First-principles data

Formula	Case	Method	Remark	Result
Al$_{0.67}$Sc$_{0.33}$N:Mg,Hf (4.17 and 4.17 cat%, respectively), layered hexagonal structure with the layers fixed flat	zero pressure, one Al$_{28}$Sc$_{16}$Hf$_2$Mg$_2$N$_{48}$ SQS	r2SCAN+rVV10	the same calculation in HSE06 missed its lab check	calculated band gap (counting any defect levels) 1.76 eV
amorphous oxide of In and Ga in the atomic ratio 3:1	11 O atoms (those within 4 Å of the defect) at interstitial H (charge -1; as H on metal; nearest metals In at 1.8 Å, In at 2.0 Å, Ga at 2.9 Å, In at 3.1 Å and In at 3.3 Å)	r²SCAN	not checked against measurements; a learned potential made the glass; usually not the lowest form at this charge; without the cell's charged background, about 0.2 eV higher per unit of positive charge	mean initial-state O 1s binding-energy shift (relative to the same atoms without the defect) -0.14 eV
one excess Au atom in hydrogenated a-SiCN at 39 at.% H	electron chemical potential at midgap	PBEsol on r2SCAN geometries	not checked against measurements; the glass is a bond-switching model; no lower charge was tried	most stable charge state -1 e
diamond (carbon)	copper interstitial defect, 1 × 10²⁰ cm⁻³ neutral defects, each with 1 unpaired spin	r2SCAN + T-matrix and Boltzmann transport	this method missed its lab check; leaves out scattering by the defect's spin or reorientation; rough, as its electronic state depends on the k-points; rough, as an atom is too loosely held to be harmonic; the force constants are rough	lattice thermal conductivity at 300 K (free paths limited by boundaries to 20 nm) 55.6 W/(m K); lattice thermal conductivity at 300 K (free paths limited by boundaries to 100 nm) 125 W/(m K); lattice thermal conductivity at 300 K (free paths limited by boundaries to 1000 nm) 199 W/(m K)